{"compound": "U2V2O9(SeO4)2", "space_group": "P-1", "method": "r²SCAN+rVV10", "formation energy per atom [eV atom⁻¹]": -2.1}
{"compound": "Sc2Hf2O7", "space_group": "C2/m", "method": "a learned potential, on a structure that the potential relaxed and DFT didn't", "MLIP-relaxed volume (no DFT relaxation) [Å3/atom]": 11.39, "E_f (MLIP energy and geometry, not DFT-relaxed) [eV atom⁻¹]": -3.859, "MLIP energy above competing phases (MLIP-relaxed structure, no DFT relaxation) [meV per atom]": 77}
{"compound": "TiNi3Zn4", "space_group": "R-3m", "method": "GGA-PBEsol", "formation energy per atom [eV atom⁻¹]": -0.2}
{"compound": "ordered BaGe1.5Si0.5O5", "space_group": "P21", "system": "carriers: electrons", "method": "HSE06 with spin-orbit coupling where it matters, over all directions", "electron effective mass [m0]": 0.49}
{"compound": "RhPtSb", "space_group": "Pnma", "method": "r²SCAN", "formation energy per atom [eV atom⁻¹]": -0.3}
{"compound": "Mg4Cd4Zn7GeSe16", "space_group": "P1", "method": "HSEsol", "average volume per atom [Å3/atom]": 25}
{"compound": "LiTlBa2Mg4W2O8(PO4)4", "space_group": "C2", "method": "r²SCAN+rVV10", "crystallographic density Dx [g/cm^3]": 5.19, "cohesive energy [eV atom⁻¹]": 5.70}
{"compound": "NaTaS2", "space_group": "P63/mmc", "method": "r²SCAN", "average volume per atom [Å3/atom]": 18}
{"compound": "LiGdHg30Se8S24", "space_group": "Cm", "method": "r²SCAN+rVV10", "average volume per atom [Å3/atom]": 26}
{"compound": "(100)-oriented TaWCN surface", "space_group": "Pmm2", "method": "r²SCAN", "specific surface energy [J m-2]": 3.9}
{"compound": "Ni26Bi15S16", "space_group": "P1", "system": "(001) surface", "method": "r²SCAN", "r2SCAN energy change on adsorption of H2 without dissociation [eV]": -0.58}
{"compound": "Fe15Pd44C", "space_group": "P4/m", "method": "r²SCAN", "crystallographic density Dx [g/cm^3]": 10.72, "energy relative to the most stable decomposition products [meV per atom]": 80, "cohesive energy [eV atom⁻¹]": 4.38, "DOS at the Fermi level [per eV per atom]": 0.47}